dissociation of adsorbed H₂O into adsorbed OH and H on Mo(321) with 1.2 preadsorbed ethylbenzene molecules per nm², 1.67 nm² cell, PhEt: ethylbenzene
functional: harmonic transition-state theory on optB88-vdW//rev-vdW-DF2
remark: the same calculation in rev-vdW-DF2 missed its lab check on clean surfaces' barriers
log10 of the forward rate constant in s⁻¹ at 200 °C: 10.0
log10 of the forward rate constant in s⁻¹ at 300 °C: 10.5
log10 of the forward rate constant in s⁻¹ at 400 °C: 10.9
base-10 logarithm of the per-site reverse rate constant in s⁻¹ at 300 °C and unit coverages: -5.6

unmodified AlN (10-10) surface, ordered monolayer of the phosphonic acid C11H26NO3P (R-PO(OH)2 → RPO3H* + H*, R = 11-aminoundecyl, H* on a surface anion), molecules packed at 2.59 per nm², 2 to a cell
functional: optB88-vdW on rev-vdW-DF2 geometries
remark: not checked against measurements; protons moved, so the layer isn't quite the equation's product
grafting energy per molecule from the vapour onto the ungrafted surface (favourable when negative): -7.86 eV

clean Cu(110), ordered monolayer of the phosphonic acid C18H39O3P (R-PO(OH)2 → RPO3H* + ½ H2, R = octadecyl)
functional: BEEF-vdW on rev-vdW-DF2 geometries
remark: not checked against measurements; a thicker slab binds a little more weakly; a small difference, which magnifies errors
ΔE per added molecule (3.19 → 3.72 molecules/nm², ΔE < 0 favorable): -2.4 eV
ΔE per added molecule (3.72 → 4.46 molecules/nm², ΔE < 0 favorable): -2.1 eV

elementary step CH₃N(CH₃)CH₂CHN(CH₃)CH₃* + * → CH₃N(CH₃)CHCH₂* + N(CH₃)₂* on Al-terminated NiAl(100)
functional: harmonic transition-state theory on RPBE//rev-vdW-DF2
log10 of the forward rate constant in s⁻¹ at 200 °C: 7.1
log10 of the forward rate constant in s⁻¹ at 300 °C: 8.3
log10 of the forward rate constant in s⁻¹ at 400 °C: 9.2
base-10 logarithm of the per-site reverse rate constant in s⁻¹ at 300 °C and unit coverages: -8.0

O vacancy occupied by a single H atom in amorphous In-Ga-Mg-O (In:Ga:Mg = 1:1:1), charge +1, with H bonded to In at 1.92 Å, Mg at 2.19 Å, In at 2.29 Å, and 2.63 Å from the nearest O
functional: r2SCAN meta-GGA
remark: a learned potential made the glass; this method's wavenumbers just missed their lab check
highest harmonic vibrational frequency of H: 1204 cm^-1
Bader charge of H: -0.56 e

gas-phase dissociation P(NH2)(OtBu)2⁻ (in loosely held pieces) → P(NH2)(OtBu) + OtBu⁻
functional: ωB97M-V//ωB97X-D3(BJ)
remark: not checked against measurements; the ion is at best metastable
dissociation energy (T = 0 K): 1.89 eV

bare GaN(10-10), band of the skeletal bend at N bonded to two C and two Ga (mixed with the skeletal bend at Ga bonded to four N; the lower in wavenumber of 2 such; one mode per cell) at the reacting site after the step Hf(NMe2)4 → Hf(NMe2)3* + NMe2*, 1.0 nm² cell
functional: r²SCAN+rVV10
remark: the product may have lower forms
weight of the assigned motion in the band: 40 %

α-quartz germanium dioxide in No. 152, vacancy-F pair (V_O–F_O), charge 0, spin 1/2, about C1 symmetry, nucleus: Ge with 2 O at 1.78 to 1.79 Å, 2.77 Å from the atom with the most spin
functional: DD-PBE0 on HSE06 geometries
remark: this charge is never the stable one
C_Q(⁷³Ge): -90.1 MHz
∫(ρ↑ − ρ↓) dV over the atom's Voronoi cell: 0.278 electrons

thermal ALD of CuAl2 on Al/Cu-terminated θ-CuAl2(101) from Cu(P(CH3)3)(acac), then Al(C2H5)3, doses: 10 Pa for 2 s then 100 Pa for 10 s, with 5 s purges, acac: acetylacetonate
functional: a mean-field microkinetic model on optB88-vdW//rev-vdW-DF2 (worse than guessing on published processes)
remark: this model missed its lab check; growth from the precursor alone may be false; the precursor already loosens a ligand as it lands; the model has no sink for the precursor's carbon, so any that stays limits growth; saturation is unsure, as dense layers rebuild the surface; no growth of CuAl2, with solid C favoured; that may be false, as this functional puts deposition too far uphill; the co-reactant alone keeps depositing its own metal; not yet steady
net areal density of Al atoms added per cycle at 300 °C: 0.00 atoms/nm²
net areal density of Cu atoms added per cycle at 300 °C: 0.023 atoms/nm²

β-gallium oxide in No. 12, P at the O position, O site with Ga coordination number 3 and average bond distance 1.91 Å, supercell moment 1 μB for charge +2, 0 μB for charge +1, metastable atomic arrangement for charge +1
functional: HISS
remark: one charge is never the lowest (negative U); this method missed its lab check
trap level E_t − E_v (1+/2+): 2.76 eV
trap depth E_c − E_t (1+/2+): 2.63 eV

zinc-blende silicon carbide, Ru at the Si position, 3C polytype, charge +1, spin 1/2, about D2d symmetry, nucleus: Si with 4 C at 1.88 to 1.90 Å, 3.12 Å from the atom with the most spin, mean of 8 alike
functional: PBEsol on HSE06 geometries
∫(ρ↑ − ρ↓) dV over the atom's Voronoi cell: 0.006 electrons

perovskite compound PbTiO₃, (110) epilayer with 0% strain along both in-plane directions, space group P1, referred to pseudocubic axes a ≤ b, monodomain, constant strain, 0 K
functional: r²SCAN+rVV10 with PBEsol's Born charges and ε∞
remark: this method missed its lab check; the cell is polar, so this may be a frozen ferroelectric's response; r2SCAN+rVV10 missed a lab check of how strain shifts anatase's soft mode
out-of-plane polarization change ΔP_⊥ under a field of 1 MV/cm applied in the softer sense: 7.99 μC/cm2
stored energy density at an out-of-plane field of 1 MV/cm in the softer direction: 4.17 J/cm³

gas-phase dissociation Y(NH2)(OEt)2⁻ → Y(NH2)(OEt)⁻ + OEt
functional: ωB97M-V//ωB97X-D3(BJ)
remark: not checked against measurements; a structure keeps a stray imaginary mode
dissociation energy (T = 0 K): 4.33 eV

InGaZnO₄ (amorphous, low density, 5.53 g/cm³), O atom (neighbours Ga at 1.88 Å (which has 4 O), In at 2.04 Å (4 O), In at 2.07 Å (5 O); 2.35 Å from the defect) at an O vacancy (charge +2; the missing O was bonded to 2 In and 1 Ga; nearest metals In at 2.1 Å, In at 2.5 Å, Ga at 2.6 Å, Ga at 3.2 Å and Zn at 3.6 Å)
functional: r²SCAN with a full core hole
remark: such values missed their lab check; a learned potential made the glass; includes a lasting rearrangement of the glass
O K-edge XANES onset shift (same atom, with defect minus without): 0.22 eV
O K-edge XANES centroid shift (same atom, with defect minus without): 0.08 eV

alpha-alumina, Ga-F pair (Ga_Al–F_O), charge 0, spin 1/2, about C1 symmetry, nucleus: Ga with 5 O at 1.93 to 2.25 Å, part of the defect and with the most spin
functional: DD-PBE0 on HSE06 geometries
remark: this charge is never the stable one
⁶⁹Ga nuclear quadrupole coupling eQV_zz/h: 17.5 MHz
∫(ρ↑ − ρ↓) dV over the atom's Voronoi cell: 0.484 electrons

amorphous In-Zn-O with In:Zn = 1:3, In atom (with a share of the trapped electrons; neighbours O at 2.11, 2.21, 2.30 and 2.38 Å; nearest metal Zn at 2.86 Å; 1.42 Å from the defect) at an O vacancy with one H 4.1 Å away (charge -1; as H on metal; the missing O was bonded to 1 In and 3 Zn; the metals nearest to the vacant site are In at 1.4 Å, Zn at 1.8 Å, Zn at 2.1 Å, Zn at 2.7 Å and Zn at 3.3 Å)
functional: LAK ΔSCF on r²SCAN geometries
remark: not checked against measurements; a learned potential made the glass; it may ionize in a larger cell; metals trap two of the electrons, and in HSE06 such forms are almost never as stable as charge +1; without the cell's charged background, about 0.2 eV higher per unit of positive charge
In 3d BE shift vs. mean In BE of the defect-free film: -0.57 eV